Pb2Nb2Ta7(001) [I4/mmm, No. 139] was studied in r²SCAN, where its E_vac − EF equals 4.18 eV.
Within r²SCAN, Zr4MgO9(121) [I-4, No. 82] is found to have a surface energy γ of 1.16 J/m^2.
Ru2YSi2(001) [I4/mmm, No. 139] was studied in r²SCAN, where its E_vac − EF equals 2.39 eV.
OsTh3Y4Ge2Si10 [Pm, No. 6] was studied in r²SCAN, where its cell volume per atom equals 20.5 Å3/atom.
Within r²SCAN, Al13Zr5Ge2 [C2/m, No. 12] is found to have a magnetization M of 0.00 μB per atom.
Within r2SCAN+rVV10, Sr7Ge2Te3 [C2/m, No. 12] is found to have a bulk modulus B0 of 31 GPa.
ZrAsP [Pnma, No. 62] was studied in r²SCAN, where its formation enthalpy equals -0.98 eV atom⁻¹.
Within r²SCAN, GaRh3Sb [P4/nmm, No. 129] is found to have a formation enthalpy of -0.50 eV atom⁻¹.
The (0001) surface of Ni4Co2O5(O2) [P-3m1] was studied in r2SCAN+U, where its E_vac − EF equals 7.59 eV.
Within LDA against the same mixture relaxed again, AlMnNb4Si2 [I4/mcm, No. 140] (compare: mixture) is found to have an E(compound) − E(competing-phase mixture) in DFT-LDA of 79 meV/atom.
Within r²SCAN, Zn4Li13N7 [R3m, No. 160] is found to have an E_form of the lowest-energy stoichiometric antisite pair of -0.36 eV.
GaRhMg2 [P6_3/mmc, No. 194] was studied in r2SCAN+rVV10, where its magnetization M equals 0.00 μB per atom.